When Sb2 Sr1 Zn2 (space group P3̄m1) is calculated with MACE-MPA-0 (machine-learned potential), the formation energy from the elements is -0.49 eV per atom.
When an ultrathin sheet of ordered W₀.₅Mo₀.₅AsI is calculated with LDA, the formation energy from the elements is -0.06 eV per atom.
We ran PBE on NiAl4 (space group R-3m) and found that its formation energy from the elements is -0.19 eV per atom.
We ran rVV10 on C1 Hf4 N3 (space group I4/mmm) (remark: doubtful: it includes the strain energy of another functional's geometry) and found that its formation energy from the elements is -1.60 eV per atom.
When C2 Si1 Ti1 (space group P3m1) is calculated with PET-OMAD-S (machine-learned potential), the formation energy from the elements is -0.10 eV per atom.
When TiO2 (phase not stated) is measured, the formation enthalpy is -939.7 kJ/mol (298.15 K). When TiO2 (space group P3221) is calculated with MS2 (remark: doubtful: it includes the strain energy of another functional's geometry), the formation energy from the elements is -2.99 eV per atom.
We ran PBE on BaSrF2Cl2 (space group Imma) and found that its formation energy from the elements is -3.27 eV per atom.
When C1 Mo1 W1 (space group Pnc2) is calculated with PET-MAD-S 1.6 (machine-learned potential), the formation energy from the elements is -0.10 eV per atom.